PBE+D3(BJ) run on 1T-HfS₂, 2D sheet, N = 4 layers finished: conduction band minimum below the vacuum level = 5.2 eV